{"compound": "ordered Hg0.2Zn0.8Te", "space_group": "Imm2", "method": "SG4", "harmonic average of the effective mass of holes over crystal directions [m_e]": 0.161}
{"compound": "YLuVAsO8", "space_group": "I-4m2", "method": "GGA-PBEsol", "calculated band gap [eV]": 3.45}